{"formula": "Zn diffusion along the Σ5(210)[001] STGB in fcc Rh", "xc": "r2SCAN", "remark": "this method missed its lab check", "E_seg relative to the most stable bulk Rh site (negative = bound) [eV]": -0.25}